DFT results

[rev-vdW-DF2//r2SCAN+rVV10] bare TiN(100), tetrakis(dimethylamido)hafnium adsorbed on a full inhibitor layer of pyridine (bound by pyridine → C5H4N* + ½ H2; 4.5 per nm²), 1.78 nm² cell (remark: not checked against measurements): molecular adsorption energy (negative if bound) = -0.57 eV
[optB88-vdW on rev-vdW-DF2 geometries] clean Cu2O(111), ordered monolayer of the phosphonic acid C6H2F5O3P (R-PO(OH)2 → RPO3H* + H*, R = pentafluorophenyl, H* on a surface anion), 2-molecule cell, 3.23 molecules/nm² (remark: this kind of calculation missed its lab check; such changes were mostly too negative; a non-stoichiometric surface may be more stable; includes a rearrangement of the surface): change in work function on coating (the step in the vacuum level, with no band bending) = 0.58 eV